DFT results

When tetragonal YIn2Sn (P4/mmm) is calculated with r2SCAN+rVV10, the bulk elastic modulus is 65 GPa.